crystal	space group	method	volume [Å³ per atom]
LiAl2SbSe2	I-4m2	r2SCAN+rVV10	24.9